Formula; Space group; System; Theory; Remark; Result
Co2Pd2Ni3 intermetallic; Imm2; (010) surface, 8.8 Å film; SOGGA; -; work function 4.8 eV
indium gallium aluminum selenide (InGa2AlSe4); P3m1; neutral aluminum-on-selenium antisite defect (site 3 of 8), 48-atom cell, from the pure elements; PBEsol+D3; doubtful: it includes the strain energy of another functional's geometry; defect formation enthalpy ΔH_f 3.5 eV